- tetragonal Ba2ScAgO4 [No. 123]: MACE-MPA-0+D3(BJ) (machine-learned potential) bulk modulus 86 GPa
- PtS [P42/mmc], +1.5% shear strain between [001] and [100]: revM11 calculated band gap 6.63 eV; vs expt.: unstrained PtS (P42/mmc): band gap = 0.64 eV (thermal gap)
- tetragonal Y2AgCu3 [No. 99]: LAK calculated band gap 0.00 eV
- orthorhombic Mo3B4 [No. 71]: PET-OMAD-S (machine-learned potential) bulk modulus 286 GPa
- MoVTe4 [P-6m2]: SCAN net moment 0.17 μB/atom
- Li2MgCl4 [Cmmm]: DFT-PBEsol shear modulus (Hill average) 16.61 GPa, Young's modulus (Hill average) 40.99 GPa, Poisson's ratio (Hill average) 0.234, longitudinal speed of sound in a polycrystal 4.624 km/s, transverse speed of sound in a polycrystal 2.724 km/s, elastic Debye temperature 336.4 K
- tetragonal RhAg2 [No. 139]: HSEsol calculated band gap 0.00 eV
- tetragonal Hf2Mo2C3 [No. 139]: SevenNet-0 (machine-learned potential) volume 12.6 Å³/atom
- Mg3Te2Cl2 [I213]: DFT-r2SCAN hole mass (harmonic mean over directions) 0.757 m_e
- tetragonal TiRhAg2Al8 [No. 89]: r2SCAN+D3(BJ)-ATM energy of formation -0.10 eV/atom
- cubic indium tantalate (InTaO4) [No. 216]: r2SCAN+D3(BJ)-ATM calculated smallest direct gap 4.817 eV
- orthorhombic ordered Sc0.25Al0.75N [No. 38], -1.6% strain applied along the [010] axis: SOGGA energy relative to the unstrained cell 1.979 meV/atom, uniaxial stress, positive in tension -3.472 GPa